DFT results

Formula & Symmetry & System & Method & Remark & Electron work function [eV] \\
\hline
1T-TiSSe & P3m1 & 2D slab, 1-layer slab & DFT (LDA) & doubtful & 5.7 \\
SnTiSSe$_3$ & Cm & 2D slab, 1-layer slab & SG4 & doubtful & 5.7 \\
(001)-oriented Hf$_2$N surface & Pnnm & d$_{slab}$ = 8.0 Å & HISS+SOC & - & 3.2 \\
(010)-oriented InTiHf$_3$ surface & Cmcm & d$_{slab}$ = 11.3 Å & DFT (PBEsol) & - & 4.2 \\